With GGA-PBEsol, we obtain for LaPt3Al2 (space group P6/mmm) an electronic density of states near the Fermi level (within about 0.4 eV) of 0.430 states/eV per atom.
Calculations on Nb3CoIr2Al6 (space group Cmmm, no. 65) with OFR2 yield an electronic density of states near the Fermi level (within about 0.4 eV) of 0.363 states/eV per atom.
With rMS-RPBEl, we obtain for MgGa2Se4 (magnesium gallium selenide) (space group Cmcm, no. 63) an electronic density of states near the Fermi level (within about 0.4 eV) of 0.288 states/eV per atom.
With rVV10, we obtain for Nb2Te (space group P4/nmm, no. 129) an electronic density of states near the Fermi level (within about 0.4 eV) of 0.704 states/eV per atom and a highest zone-center phonon frequency of the computed cell of 230.4 cm⁻¹.
Calculations on CV2 (space group P-3m1) with LDA (VWN) yield an electronic density of states near the Fermi level (within about 0.4 eV) of 0.651 states/eV per atom.
With HSE, we obtain for Fe2NiPd (space group C2/m) an electronic density of states near the Fermi level (within about 0.4 eV) of 0.450 states/eV per atom, a spin polarisation near the Fermi level of -53.51 % and a max. atomic spin moment m_s of 3.368 Bohr magnetons.
Calculations on VCuAl (space group P4/nmm, no. 129) with HSE yield an electronic density of states near the Fermi level (within about 0.4 eV) of 0.355 states/eV per atom.
Experiment gives FePt (CuAuI type, P4/mmm) an ordered moment of 2.8 μB (for Fe, 300 K, atomically ordered). With GGA-PBEsol, we obtain for FePt (iron platinum) (space group Fddd, no. 70) an electronic density of states near the Fermi level (within about 0.4 eV) of 0.956 states/eV per atom, a spin polarisation near the Fermi level of -41.89 % and a max. atomic spin moment m_s of 2.876 Bohr magnetons.